At the PBEsol on HSE06 geometries level, a tungsten substitutional on hafnium (W_Hf) in o-hafnium oxide (space group No. 29) (charge 0, spin 1, about C1 symmetry, nucleus: Hf with 7 O at 2.03 to 2.27 Å, 3.39 Å from the atom with the most spin) (remark: hardly checked against measurements for such a metal; the electron may be partly the host's own; the isotropic part lacks core polarization) shows an isotropic ¹⁷⁷Hf hyperfine coupling a of 7.28 MHz and an axial ¹⁷⁷Hf hyperfine coupling b (A∥ = a + 2b) of 0.29 MHz.
According to DD-PBE0 on HSE06 geometries, W on Hf's site next to Y on Hf's site in HfZrO4 (space group Pc) (polar orthorhombic phase, Hf and Zr in alternate (001) planes, charge 0, spin 1/2, about C1 symmetry, nucleus: Hf with 7 O at 2.08 to 2.22 Å, 3.75 Å from the atom with the most spin) (remark: hardly checked against measurements for such a metal; the isotropic part lacks core polarization) has an isotropic ¹⁷⁷Hf hyperfine coupling a of 1.64 MHz and an axial ¹⁷⁷Hf hyperfine coupling b (A∥ = a + 2b) of 0.26 MHz.